Simulation summary

C, two-dimensional crystal, +2% uniaxial strain in its plane, at right angles to a shortest lattice vector, other dimensions held
functional: PET-OMAD-S (machine-learned potential)
energy difference ΔE with respect to the unstrained lattice: 11.01 meV/atom
uniaxial stress (tension positive): 6.633 N/m

NbWMo$_2$Se$_8$ [Pmm2], +1.6% biaxial strain in the (010) plane, other dimensions held
functional: PBE+D3(BJ)
energy difference ΔE with respect to the unstrained lattice: 6.627 meV/atom
average in-plane stress (σ$_{xx}$ + σ$_{yy}$)/2 (tensile > 0): 3.333 GPa

Hf$_3$ZrO$_8$ [Amm2], +0.75% biaxial strain in the (010) plane
functional: PET-OMAD-S (machine-learned potential)
energy difference ΔE with respect to the unstrained lattice: 1.107 meV/atom
average in-plane stress (σ$_{xx}$ + σ$_{yy}$)/2 (tensile > 0): 2.106 GPa

Li2ZnTiH8 [P-1], +3% uniaxial strain along [001], other dimensions held
functional: PET-OMat-S (machine-learned potential)
remark: doubtful: it relaxed to a cell whose proportions differ from the given one's by over 8%
energy difference ΔE with respect to the unstrained lattice: 0.317 meV/atom
tension-positive uniaxial stress: 0.358 GPa